Calculated properties

cubic Li5SbO (F-43m, No. 216), on the lattice of Li5BiO; r²SCAN; electron effective mass m*: 0.17 m0
trigonal CaZn5O6 (P3m1, No. 156); r²SCAN; electron effective mass m*: 0.24 m0
6H-silicon carbide, +1.6% biaxial strain in the (0001) plane; GGA-PBE; electron effective mass m*: 0.46 m0; vs experiment: unstrained SiC (6H, P63mc): electron mass 0.69 m_e
cubic InF3 (indium fluoride) (Pm-3m, No. 221), -3.6% biaxial strain in the (001) plane, other dimensions held; r²SCAN; electron effective mass m*: 0.45 m0